When an ordered alloy with Be on 1 of 8 Al sites in AlN (P63mc) (wurtzite structure, neutral Al7BeN8 cell of symmetry P3m1, in shear on (10-10) along [-12-10], other stresses relaxed) is calculated with RPBE, the τ_true at shear strain γ = 21% is 15.2 GPa, the τ_true at shear strain γ = 23.3% is 15.5 GPa, the τ_true at shear strain γ = 24.5% is 15.3 GPa, the τ_true at shear strain γ = 26.2% is 14.9 GPa and the τ_true at shear strain γ = 28% is 13.9 GPa.